YCuSnS3 (P21/m, no. 11) (+3% biaxial strain in the (001) plane, other dimensions held) was studied in PET-OMAD-S (machine-learned potential), where its strain energy Es equals 10.76 meV per atom and its mean in-plane stress (negative in compression) equals 2.598 GPa.